Calculated properties

trigonal ReVSTe₃ (space group P3m1) was studied in PBE+D3(BJ), where its density of states within about 0.2 eV of the Fermi level equals 0.835 states/eV per atom.
zinc-blende GaBi (space group F-43m) (-3% biaxial strain in the (110) plane, other dimensions held) was studied in GGA-PBE, where its density of states within about 0.2 eV of the Fermi level equals 0.107 states/eV per atom, its energy relative to the unstrained cell equals 17.42 meV/atom and its mean in-plane stress, positive in tension equals -2.875 GPa.
rhombohedral IGZO (space group R3m) (+0.8% biaxial strain in the (0001) plane) was studied in GGA-PBE, where its energy relative to the unstrained cell equals 1.166 meV/atom and its mean in-plane stress, positive in tension equals 1.914 GPa.
Within GGA-PBEsol, a nanosheet of germanium selenide (+3% biaxial strain in its plane) is found to have a mean electron mass of 0.26 m_e.
rhombohedral ordered Hf₀.₅Zr₀.₅O₂ (space group R-3m) (at 1.5 GPa) was studied in r²SCAN (remark: without LO-TO splitting), where its top optical phonon equals 605 cm-1.
MgZn6O7 (space group C2/m) (on the lattice of CdZn6O7) was studied in GGA-PBE, where its mean electron mass equals 0.17 m_e.
Within PET-OMAD-S (machine-learned potential), AlP2 (space group P6/mmm) is found to have a volume of 15.5 Å³/atom.
Within HSE, hexagonal Sc₂MgC₂ (space group P-6m2) is found to have a calculated band gap of 0.67 eV.
Within Stillinger-Weber (force field), tetragonal ordered Zn₀.₅Cd₀.₅Te (space group P-4m2) is found to have a volume of 31.1 Å³/atom.
orthorhombic titanium dioxide (space group Pnma) (+2.25% shear strain between [100] and [001]) was studied in GGA-PBE, where its energy relative to the unstrained cell equals 0.534 meV/atom and its shear stress equals 0.525 GPa.
Within PET-OMAD-S (machine-learned potential), orthorhombic PbHg₄SiP₄ (space group Amm2) (remark: without LO-TO splitting) is found to have a top optical phonon of 493 cm-1.
tetragonal Co₂Cu₂AsSb (space group P4mm) (+1.5% uniaxial strain along [110], other dimensions held) was studied in GGA-PBEsol, where its net moment equals 0.02 μB/atom.
Within r²SCAN, hexagonal CdGeAs₄P₂ (space group P-6m2) (at 3 GPa) (remark: doubtful) is found to have a density of states within about 0.2 eV of the Fermi level of 0.303 states/eV per atom.
orthorhombic chromium dioxide (space group Pbcn) was studied in PW91, where its net moment equals 0.67 μB/atom. When CrO2 (rutile, P42/mnm) is measured, the saturation moment per atom is 0.67 μB (0 K).
tetragonal In₂Ga (space group I4/mmm) was studied in LAK, where its density of states within about 0.2 eV of the Fermi level equals 0.366 states/eV per atom.
Within GGA-PBE, a nanosheet of CrWO₆ (remark: doubtful) is found to have an electron affinity of 7.64 eV.
HfTi3Si4 (space group Pmma) was studied in r²SCAN (remark: doubtful: it includes the strain energy of another functional's geometry), where its energy of formation equals -0.48 eV/atom.
tetragonal TiZrHf₂Se₈ (space group P-42m) was studied in GGA-PBE (remark: doubtful: the gap is so narrow that the bands may be inverted), where its mean electron mass equals 0.11 m_e.
A nanosheet of indium oxychloride (-1.2% biaxial strain in its plane) was studied in SevenNet-l3i5 (machine-learned potential) (remark: without LO-TO splitting), where its top optical phonon equals 598 cm-1.
tetragonal VGaPb₂O₆ (space group P4/mmm) was studied in PET-OMat-S (machine-learned potential), where its lowest optical phonon at the zone centre (negative if imaginary) equals -361.6 cm⁻¹.
Within r²SCAN, orthorhombic TiZrSr₂O₆ (space group Pmm2) is found to have a calculated smallest direct gap of 3.294 eV.
Within GGA-PBE, orthorhombic Zr₂LaNaO₆ (space group Imm2) (remark: doubtful: it includes the strain energy of another functional's geometry) is found to have an energy relative to the Amm2 structure of -21.53 meV/atom.
tetragonal Al₂GaYN₄ (space group P-42m) was studied in GGA-PBEsol, where its density equals 4.505 g/cm³, its mean distance to the nearest neighbour equals 1.970 Å, its lattice constant a equals 4.601 Å, its lattice constant c equals 4.679 Å and its mean distance from the Y site to its 4 nearest neighbours equals 2.172 Å.
Within DFT-LDA, Ru2B3 (space group P63/mmc) (+1% biaxial strain in the (10-10) plane) is found to have a density of states within about 0.2 eV of the Fermi level of 0.209 states/eV per atom, an energy relative to the unstrained cell of 3.820 meV/atom and a mean in-plane stress, positive in tension of 6.805 GPa.